Calculations on In3Bi2SbS6 (Cm, monoclinic) with HSE06 (remark: doubtful: it includes the strain energy of another functional's geometry) yield a mixing enthalpy with respect to R3m InBiS2 and R3m InSbS2 of -14.46 meV/atom.